trigonal AlIn2Sc3N6 (No. 164), neutral Al antisite on the Sc site (site 1 of 2), 36-atom host supercell, chemical potentials taken from the elemental phases / SevenNet-0 (machine-learned potential) / energy of formation: 1.9 eV